Calculated properties

| crystal | symmetry | method | remark | mixing energy relative to NbB and VB in the Cmcm structure [meV per atom] |
|---|---|---|---|---|
| niobium vanadium boride (NbVB$_2$) | No. 6 | revTPSS | doubtful: it includes the strain energy of another functional's geometry | 54.42 |
| niobium vanadium boride (Nb$_3$VB$_4$) | No. 8 | r²SCAN-L | doubtful: it includes the strain energy of another functional's geometry | 43.93 |